DFT results

| Crystal | System | Functional | Heat of solution of As on Si's site [eV] | Heat of solution of As on Si's site at saturation [eV] | Change of volume by one atom of As on Si's site [Å³] |
|---|---|---|---|---|---|
| CsCl-type FeSi | isolated As impurity | r2SCAN meta-GGA | 2.12 | 2.25 | 5.7 |